Task: estimate the BLYP result for FeCrN2 (P3m1).
Answer: DOS near E_F (about ±0.4 eV) 0.708 states/eV per atom, spin polarisation near the Fermi level 2.77 % and largest atomic spin magnetic moment 1.793 Bohr magnetons

Task: estimate the WC result for Ni2GaAl (P4/mmm).
Answer: DOS near E_F (about ±0.4 eV) 0.449 states/eV per atom

Q: What does DFT-PBEsol give for ordered Hf0.5Zr0.5O2 (P-4m2)?
A: The atomic volume is 10.9 Å³ per atom.

Q: What does optB86b-vdW give for Zr4CN3 (C2/m)?
A: The DOS near E_F (about ±0.4 eV) is 0.295 states/eV per atom.

Q: What does DFT-PBE give for gallium monoarsenide?
A: The Voigt–Reuss–Hill shear modulus is 40.58 GPa, the Hill-averaged Young's modulus is 99.63 GPa, the stiffness matrix element C11 is 99.35 GPa, the stiffness matrix element C12 is 41.68 GPa, the stiffness matrix element C44 is 51.03 GPa and the polycrystalline Poisson's ratio ν (Hill average) is 0.227.
In experiments on it, the shear modulus is 46.6 GPa, the Young's modulus is 119 GPa (single crystal), the C11 is 118.1 GPa, the C12 is 53.8 GPa (zinc blende, 300 K), the C44 is 59.4 GPa (zinc blende) and the Poisson's ratio is 0.24.

Task: estimate the RPBE result for Co3Mn (Pm-3m) (remark: doubtful).
Answer: atomic volume 10.7 Å³ per atom

Q: What does revTPSS give for Fe2Pd (I4/mmm) (remark: doubtful: it includes the strain energy of another functional's geometry)?
A: The ΔE_f is 0.04 eV per atom.

Task: estimate the PET-OMat-S (machine-learned potential) result for CoCu (P4/nmm) (2 + 2 superlattice).
Answer: K_0 162 GPa